DFT results

(010) monoclinic Rb2Cd2OSe2 surface in C2/m, no. 12, 8.5 Å film
functional: DFT-HSE06
electron affinity (EA): 2.60 eV

ordered In0.25Ga0.75Se, 2D form
functional: DFT-PBEsol
remark: doubtful
electron affinity (EA): 4.08 eV

(100) tetragonal NaMg2AlS4 surface in I-42m, no. 121, 12.0 Å film
functional: HISS
electron affinity (EA): 3.51 eV

WMo2Se3Te3, neutral Se on the Te site (Se_Te) (next to 2 Mo and 1 W) in a sheet, 27-atom cell
functional: DFT-PBEsol
remark: doubtful
electron affinity (EA): 3.60 eV

(110) tetragonal silver chloride surface in P42/mnm, no. 136, 17.5 Å film
functional: DFT-HSE06
remark: doubtful: the cells may differ in a second way, such as a distortion that only some of them made, so their differences needn't come from the stated change
electron affinity (EA): 4.46 eV
experiment: AgCl (Fm-3m): electron affinity 3 eV

In3P2Sb in Cmc21, (110) surface, 4.2 Å film
functional: HISS+SOC
electron affinity (EA): 3.29 eV

(010) monoclinic Ga2AlAsTe3 surface in Cm, no. 8, 4.1 Å film
functional: DFT-r2SCAN
electron affinity (EA): 3.61 eV

Rb2KOCl in Cmcm, (100) surface, 4.1 Å film
functional: DFT-r2SCAN
electron affinity (EA): 0.67 eV